DFT results

| formula | symmetry | case | method | remark | substitutional energy [eV] |
|---|---|---|---|---|---|
| Na4AgCl5 | No. 71 | I at the Cl position (I_Cl) (site 2 of 3), on 1 of 15 sublattice sites | LDA | doubtful: it includes the strain energy of another functional's geometry | 0.92 |
| C15 HfZn2 | Fd-3m | Nb substituting for Hf, 1 in 8 | r2SCAN | doubtful: it includes the strain energy of another functional's geometry | 0.17 |
| Hf2TiCN2 | No. 156 | Cl at the C position (Cl_C), on 1 of 4 sublattice sites | LDA | doubtful: it includes the strain energy of another functional's geometry | 1.37 |
| Pt4S2Se3Te3 | No. 156 | Sb at the Te position (Sb_Te) (site 2 of 3), on 1 of 9 sublattice sites | PBEsol | doubtful: it includes the strain energy of another functional's geometry | -0.19 |
| Hf2Zr3NbN6 | No. 10 | C at the N position (C_N) (next to 1 Hf, 1 Nb and 4 Zr), on 1 of 12 sublattice sites | PBE | doubtful: it includes the strain energy of another functional's geometry | 1.50 |
| GaAlAs2 | No. 156 | Ti at the Ga position (Ti_Ga) (site 3 of 3), on 1 of 9 sublattice sites | PBEsol | - | 0.63 |
| WSnSe4 | P-6m2 | Nb substituting for W, 1 in 4 | LDA | doubtful: it includes the strain energy of another functional's geometry | -1.73 |
| Ba3SrH6N2Se12 | No. 174 | S at the Se position (S_Se) (2-fold site), on 1 of 12 sublattice sites | PBE | - | -0.21 |
| gray antimony (Sb) | - | As at a substitutional site (As_Sb), on 1 of 32 sublattice sites | PBE | - | 0.07 |
| Li15Si4 | No. 220 | As at the Si position (As_Si), on 1 of 8 sublattice sites | r2SCAN | doubtful: it includes the strain energy of another functional's geometry | -2.35 |
| Ti7Nb3Si6 | No. 189 | Zr at the Ti position (Zr_Ti) (15-fold site), on 1 of 14 sublattice sites | PBEsol | - | -0.24 |
| TiWPd2Si4 | P4/mmm | Cd substituting for Pd (14-fold site), 1 in 8 | PBEsol | - | 1.88 |
| 4H-SiC | P63mc | P substituting for C (site 1 of 2), 1 in 16 | r2SCAN | doubtful: it includes the strain energy of another functional's geometry | 3.14 |
| RhCoAl2 | P4/mmm | Ni substituting for Rh, 1 in 8 | PBE | - | 0.94 |
| AgAl4 | No. 187 | Sn at the Al position (Sn_Al) (site 3 of 5), on 1 of 32 sublattice sites | PET-OMat-S (machine-learned potential) | - | 0.54 |
| InGa3As4 | Cm | Sn substituting for As (site 1 of 8), 1 in 24 | PBE+D3(BJ) | doubtful: it includes the strain energy of another functional's geometry | 1.42 |
| Ge2Si | No. 31 | Sb at the Ge position (Sb_Ge) (next to 3 Ge and 1 Si), on 1 of 16 sublattice sites | LDA | doubtful | 0.88 |
| rock salt CaTe | - | Br at the Te position (Br_Te), on 1 of 16 sublattice sites | SevenNet-l3i5 (machine-learned potential) | - | -0.84 |
| Ti8Si7Ge | No. 12 | Ga at the Si position (Ga_Si) (site 2 of 5), on 1 of 14 sublattice sites | r2SCAN | doubtful: it includes the strain energy of another functional's geometry | 0.05 |
| Ga4NPAs2 | No. 82 | O at the N position (O_N), on 1 of 4 sublattice sites | PBEsol | - | -1.37 |
| MgZnO2 | No. 156 | Al at the Zn position (Al_Zn), on 1 of 9 sublattice sites | PBEsol | doubtful | -2.56 |
| ScGaAlInO6 | No. 146 | Pb at the Sc position (Pb_Sc), on 1 of 4 sublattice sites | r2SCAN | - | 7.87 |
| antiperovskite La3AlC | - | Sb at the Al position (Sb_Al), on 1 of 8 sublattice sites | PBEsol | - | -2.27 |
| NbPt2Si3 | No. 26 | Ta at the Nb position (Ta_Nb), on 1 of 4 sublattice sites | PBEsol | - | 0.27 |
| zinc blende SiGe | - | P at the Ge position (P_Ge), on 1 of 16 sublattice sites | PBEsol | - | 0.35 |
| MgIn2HfO6 | P-3m1 | Sb substituting for Mg, 1 in 4 | optB88-vdW | doubtful: it includes the strain energy of another functional's geometry | 3.58 |
| Pt2TiAl6 | No. 12 | Cd at the Al position (Cd_Al) (4-fold site), on 1 of 24 sublattice sites | r2SCAN | doubtful: it includes the strain energy of another functional's geometry | 1.44 |
| zinc-blende GaBi | F-43m | Cd substituting for Ga, 1 in 16 | MACE-MPA-0 (machine-learned potential) | - | 0.22 |
| ThIrGa | No. 157 | Ru at the Ir position (Ru_Ir) (next to 3 Ga and 6 Th), on 1 of 9 sublattice sites | PET-OMat-S (machine-learned potential) | - | 0.89 |
| β-PbO | - | Sb at the Pb position (Sb_Pb), on 1 of 16 sublattice sites | r²SCAN+rVV10 | - | 0.93 |
| ThNi2Ge2 | No. 139 | Pb at the Ge position (Pb_Ge), 1 in every 10, with +0.75% equibiaxial strain parallel to (001) in the ordered crystal's frame | PBEsol | - | 1.44 |
| Li2CdPb | No. 225 | In at the Cd position (In_Cd), on 1 of 8 sublattice sites | PBEsol | doubtful: it includes the strain energy of another functional's geometry | -0.16 |